First-principles data

reaction GaCl2(NH2)(g) + e⁻ → GaCl2⁺(g) + NH2(g) + 2e⁻ | PBE0-D3(BJ)//ωB97X-D3(BJ) (remark: not checked against measurements) | thermochemical threshold Eth(0 K) 11.72 eV
H-capped silicon (100)-(2×1) surface, one H on each atom of the dimers, bis(2,4-dimethylpentadienyl)ruthenium adsorbed, 1.18 nm² periodic slab model | transition-state theory on ωB97M-V//r2SCAN+rVV10 (remark: not checked against measurements; crowded by its periodic images) | Arrhenius parameter Ea of molecular desorption at 250 °C 0.62 eV | log10 k_des (k_des in s⁻¹) for desorption of the intact molecule at 150 °C 10.0 | log10 k_des (k_des in s⁻¹) for desorption of the intact molecule at 250 °C 11.4 | log10 k_des (k_des in s⁻¹) for desorption of the intact molecule at 350 °C 12.4 | log10 k_des (k_des in s⁻¹) for desorption of the intact molecule at 450 °C 13.0
(0001) surface of β-Si3N4 terminated by NH2 (6.0 nm⁻²) and NH (6.0 nm⁻²), etch step (*N)2GeF2 + HCl(g) → (*N)GeClF2 + *NH (HCl breaking the Ge-N back bond; once the site has reacted with 1 HF; Ge in place of the reacting Si atom; the site also has a dative bond to *NH2), lateral cell size: 1.50 nm² | RPBE//r2SCAN+rVV10 (remark: not checked against measurements; other bonds change too) | product energy relative to the separated reactants at the best site found -0.82 eV
SiF2 on a NiSi(010) surface terminated by both Ni and Si atoms (indexed with b < a < c) | r2SCAN+rVV10//rev-vdW-DF2 (remark: the same calculation in rev-vdW-DF2 missed its lab check; some starts fell apart, so it may be short-lived) | adsorption energy E_ads (negative = bound) -2.72 eV | formation energy relative to HF(g), SiH4(g) and H2(g) -3.57 eV